compound & case & method & remark & NQCC C_Q for Ga-71 [MHz] & η$_Q$ \\
\hline
amorphous form of Ga$_2$O$_3$ & Ga atom (neighbours O at 1.83, 1.92 and 1.96 Å; H at 1.51 Å; nearest metal Ga at 2.85 Å; 1.51 Å from the defect) at interstitial H (charge -1; as H on metal; nearest metals Ga at 1.5 Å, Ga at 2.4 Å, Ga at 3.1 Å, Ga at 3.2 Å and Ga at 3.3 Å) & LAK on r2SCAN geometries & such values missed their lab check; a learned potential made the glass; usually not the lowest form at this charge; the sign means little, as η is near 1 & -38.5 & 0.98 \\
amorphous gallium-zinc oxide (5:1 Ga:Zn) & Ga atom (with a share of the trapped electrons; neighbours O at 1.78, 1.96 and 2.01 Å; nearest metal Ga at 2.38 Å; 3.2 Å from the defect) at interstitial H (charge -1; as a hydroxyl; nearest metals Ga at 2.4 Å, Ga at 2.5 Å, Ga at 2.9 Å, Ga at 3.0 Å and Ga at 3.2 Å) & LAK on r2SCAN geometries & such values missed their lab check; a learned potential made the glass; metals trap two of the electrons; includes a lasting rearrangement of the glass & -42.4 & 0.30 \\